First-principles data

diffusion of the pair of substitutional Mn and a vacancy on Ni sites along the (110) twin boundary in MnP-type NiSi was studied in RPBE (remark: not checked against measurements), where its ΔE_seg (reference: same defect in bulk NiSi, negative = segregation favored) equals -0.47 eV.